Compound  Symmetry  Theory  Result
Al₂Hf₂Pd  P4/mbm  DFT (r2SCAN)  states at Fermi level with spin-orbit coupling 0.34 per eV per atom
AlFe₂Ir₂Ti₂Zn  P4̄m2  DFT (r2SCAN)  states at Fermi level with spin-orbit coupling 0.24 per eV per atom; cohesive energy with spin-orbit coupling 5.12 eV/atom
AlGaPt₂Y  I4̄m2  DFT (r2SCAN)  states at Fermi level with spin-orbit coupling 0.52 per eV per atom
HfZn₆Zr₂  P6/mmm  DFT (r2SCAN)  states at Fermi level with spin-orbit coupling 0.66 per eV per atom; cohesive energy with spin-orbit coupling 3.22 eV/atom
SrNiIrSn2  I-4m2  DFT (r2SCAN)  states at Fermi level with spin-orbit coupling 0.55 per eV per atom
Ag2Te3  R-3m  r2SCAN+rVV10  states at Fermi level with spin-orbit coupling 0.57 per eV per atom
GaNSnY₄  Cmcm  DFT (r2SCAN)  states at Fermi level with spin-orbit coupling 0.10 per eV per atom
Cu₂LaScSn₂  P3̄m1  DFT (r2SCAN)  states at Fermi level with spin-orbit coupling 0.35 per eV per atom